Calculated properties

Compound; Symmetry; Case; Theory; Remark; Result
Ru₅Ni; P6̄m2; under uniaxial strain of +3.6% in the [11̄00] direction, other dimensions fixed; PET-OMat-S (machine-learned potential); -; "strain-induced change in total energy 24.23 meV per atom; uniaxial normal stress (compression negative) 15.40 GPa"
Pt₃Se₄TeS; Cm; -; rVV10; -; volume 22.2 Å³ per atom
argyrodite Li₆PO₅Br; -; cell parameters taken from Li₆PO₅Cl; hybrid DFT (HSE06); -; calculated direct band gap 7.121 eV
Sc₃In₂AlN₆; P2/m; -; TASK; -; calculated bandgap 1.86 eV
RhAl₃S₆; R3̄; -; r2SCAN+SOC; -; volume 17.5 Å³ per atom
SnBiF₅; C2/c; -; PBEsol+D3(BJ); doubtful: it includes the strain energy of another functional's geometry; formation energy per atom -2.27 eV/atom
Sr3MgAg2; P4/mmm; -; HISS; -; volume 33.5 Å³ per atom
ScZnGaAl; Pmmm; -; hybrid DFT (HSE06); -; calculated bandgap 0.00 eV